DFT results

We ran DFT-r2SCAN on Sr3Zn2As4 (space group C2/m) (remark: only rough, in a semimetal) and found that its ratio of the second-greatest to the greatest of the three principal plasma energies is 0.91. We ran DFT-r2SCAN on Heusler Co2MnGa (space group Fm-3m) and found that its ratio of the second-greatest to the greatest of the three principal plasma energies is 1, its share of sunlight that a flat surface absorbs is 47 %, its transmittance of daylight through a film 10 nm thick is 20 %, its plasmonic quality −ε1/ε2 at 633 nm is 0.00, its reflectance at 633 nm is 45 % and its contrast of the reflectance between polarisations at 633 nm is 0 points.